First-principles data

ThH2Br2 (P-3m1, no. 164) was studied in DFT-PBEsol, where its temperature derivative of the energy gap near 300 K at constant lattice parameters equals -0.917 meV/K, its electronic dielectric constant calculated with PBEsol equals 5.4, its ε_static at the PBEsol level equals 10.1 and its average energy of the IR-active phonons calculated with PBEsol equals 38 meV.